Computed values

According to PBEsol on HSE06 geometries, a complex of a vacancy on the phosphorus sublattice and a vacancy on the gallium sublattice in zinc-blende GaP (charge +2, spin 1, about Cs symmetry, nucleus: P with 4 Ga at 2.36 to 2.37 Å, 3.89 Å from the atom with the most spin, mean of 2 alike) (remark: the isotropic part lacks core polarization; in a test radical the isotropic part was over 25% off the all-electron value) has an isotropic ³¹P hyperfine coupling a of 17.1 MHz and an axial ³¹P hyperfine coupling b (A∥ = a + 2b) of 7.38 MHz.
According to PBEsol on HSE06 geometries, the phosphorus self-interstitial in zinc-blende InP (charge 0, spin 1/2, about Cs symmetry, nucleus: P with 4 In at 2.53 to 2.56 Å, 4.93 Å from the atom with the most spin, mean of 2 alike) (remark: the isotropic part lacks core polarization; in a test radical the isotropic part was over 25% off the all-electron value) has an isotropic ³¹P hyperfine coupling a of 70.4 MHz and an axial ³¹P hyperfine coupling b (A∥ = a + 2b) of 10.1 MHz.